Simulation summary

cesium carbonate [P2_1/c] by DFT-r2SCAN → magnetization M 0.00 μB/atom
Mg2Zn2Mo5N9 [P3m1] by DFT-r2SCAN → magnetization M 0.00 μB/atom
SnI2Cl6 [P-1] by rev-vdW-DF2 → magnetization M 0.00 μB/atom
Li2BaTiTe4 [I-42m] by DFT-r2SCAN → magnetization M 0.00 μB/atom
W2O3N2 [P2/c] by DFT-r2SCAN → magnetization M 0.00 μB/atom
Li2TaVO6 [R3] by DFT-r2SCAN → magnetization M 0.00 μB/atom
SrGa2N2 [R-3m] by DFT-HSE06 → magnetization M 0.00 μB/atom
B2 ruthenium monosilicide by DFT-PBE → magnetization M 0.00 μB/atom
CdAuSeCl [C2/m] by r2SCAN+rVV10 → magnetization M 0.00 μB/atom
YTaO4 [Cmc21] by DFT-r2SCAN → magnetization M 0.00 μB/atom
Y3Pt [Pnma] by DFT-r2SCAN → magnetization M 0.14 μB/atom
YNi2ScO6 [R3] by DFT-r2SCAN → magnetization M 0.20 μB/atom